V_Ge near the SiO₂/Si₀.₇₅Ge₀.₂₅(110) interface with Si₀.₇₅Ge₀.₂₅ coherently strained to Si (distance into Si₀.₇₅Ge₀.₂₅ from interface 1: 4.8 Å, first coordination shell of 1 Ge and 3 Si) was studied in HSE06 (remark: one site in one model; one charge is only metastable; a nearby site is lower; a lower state of another sort isn't counted; this method missed its lab check), where its trap energy ET − Ev in Si₀.₇₅Ge₀.₂₅ band-edge reference, vertical transition +1 → 0 equals -0.06 eV, its energy gained by relaxing the defect in charge state 0 from the geometry of charge state +1 equals 0.28 eV and its ΔQ (+1/0) equals 6.7 amu^½ Å.